Computed values

hexagonal Zn2Mn3O8 (P63mc, no. 186), (0001)-oriented surface by r2SCAN+U (remark: may be polar) → surface energy per unit area 0.8 J/m²
MAB phase Mn2AlB2 (Cmmm), (010) surface by r²SCAN → surface energy per unit area 1.9 J/m²
A15 Nb3Pt (Pm-3n, no. 223), (321)-oriented surface by r²SCAN → surface energy per unit area 2.6 J/m²
tetragonal ordered AlSb0.5As0.5 (P-4m2, no. 115), (112)-oriented surface by r2SCAN+rVV10 → surface energy per unit area 0.8 J/m²